DFT results

ordered Sn₀.₆₂₅Si₀.₃₇₅ in #156, -0.75% equibiaxial strain in (0001) by PBEsol → strain normal to the (0001) plane 0.440 %
ZrNCl in #166, -3% equibiaxial strain in (0001) by r²SCAN+D3(BJ) → strain normal to the (0001) plane 2.255 %
Hf₅C₄N in #166, +1.2% equibiaxial strain in (0001) by r²SCAN → strain normal to the (0001) plane -0.566 %
ordered CdSe₀.₅Te₀.₅ in #160, +2.4% equibiaxial strain in (0001) by PBE → strain normal to the (0001) plane -1.836 %
hexagonal diamond Si in P63/mmc, +1.2% biaxial strain in the (0001) plane by PBEsol → strain normal to the (0001) plane -0.415 %
AuSbTe₂ in #160, -0.5% equibiaxial strain in (0001) by PBE → strain normal to the (0001) plane 0.772 %
FeNi₂TeO₆ in #146, -2% equibiaxial strain in (0001) by PBE (remark: not the ground state) → strain normal to the (0001) plane 2.079 %
ZnSiN2 in R3m, -0.8% biaxial strain in the (0001) plane by PBEsol → strain normal to the (0001) plane 0.415 %
SnReS3Se in P3m1, -1.5% biaxial strain in the (0001) plane by PBE+D3(BJ) → strain normal to the (0001) plane 0.721 %
ordered InAs₀.₅Sb₀.₅ in #156, +3% equibiaxial strain in (0001) by PBE → strain normal to the (0001) plane -1.444 %
Zn2GeHfO6 in R3, +0.8% biaxial strain in the (0001) plane by PBEsol → strain normal to the (0001) plane -0.709 %
InGaAlN₃ in #156, -1.5% equibiaxial strain in (0001) by PBE → strain normal to the (0001) plane 0.689 %
NbSbBr in #187, +1% equibiaxial strain in (0001) by rev-vdW-DF2 → strain normal to the (0001) plane -0.743 %
LiVF3 in R-3, -3% biaxial strain in the (0001) plane by PBEsol → strain normal to the (0001) plane 2.238 %
hexagonal GaS, -1.5% equibiaxial strain in (0001) by PBE+D3(BJ) → strain normal to the (0001) plane 0.734 %
CrSSe in #156, -0.5% equibiaxial strain in (0001) by rev-vdW-DF2 → strain normal to the (0001) plane 0.487 %
ordered W₀.₅Mo₀.₅Al₅ in #149, +2% equibiaxial strain in (0001) by PBEsol → strain normal to the (0001) plane -0.857 %
ordered AlTe₀.₅Se₀.₂₅S₀.₂₅ in #156, -1.5% equibiaxial strain in (0001) by PBE+D3(BJ) → strain normal to the (0001) plane 0.819 %
ordered W₀.₂₅Mo₀.₇₅N in #187, +3% equibiaxial strain in (0001) by PBE → strain normal to the (0001) plane -1.606 %
2H-SiC in #186, +0.75% equibiaxial strain in (0001) by PBE → strain normal to the (0001) plane -0.134 %
Al5PAs4 in R3m, +2% biaxial strain in the (0001) plane by PBE → strain normal to the (0001) plane -0.948 %
Bi₃SbTe₆ in #160, +1% equibiaxial strain in (0001) by PBE+D3(BJ) → strain normal to the (0001) plane -1.097 %
CaHgGeSb2 in P-6m2, -1.6% biaxial strain in the (0001) plane by r²SCAN → strain normal to the (0001) plane 4.828 %
Hf3Al3C5 in P63/mmc, -2% biaxial strain in the (0001) plane by r²SCAN → strain normal to the (0001) plane 0.965 %
ordered W₀.₅Mo₀.₅S₁.₅Te₀.₅ in #156, -4.5% equibiaxial strain in (0001) by PBE+D3(BJ) → strain normal to the (0001) plane 1.679 %
anti-CdI2-type Ta₂C, +2.4% equibiaxial strain in (0001) by PBEsol → strain normal to the (0001) plane -1.336 %
Sr₂CaO₃ in #164, +2.4% equibiaxial strain in (0001) by PBE → strain normal to the (0001) plane -1.422 %
Cu₃VSeS₃ in #160, +1.5% equibiaxial strain in (0001) by r²SCAN → strain normal to the (0001) plane -1.204 %
La5Pb3 in P63/mcm, +2.4% biaxial strain in the (0001) plane by r²SCAN → strain normal to the (0001) plane -2.067 %
ordered W₀.₇₅Mo₀.₂₅S₂ in #187, -1.2% equibiaxial strain in (0001) by PBE+D3(BJ) → strain normal to the (0001) plane 0.407 %
Hf₃V₃Al₆C₁₀ in #164, -2.25% equibiaxial strain in (0001) by PBEsol → strain normal to the (0001) plane 1.425 %
TiMoSe2S2 in P-6m2, -1% biaxial strain in the (0001) plane by PBE+D3(BJ) → strain normal to the (0001) plane 0.531 %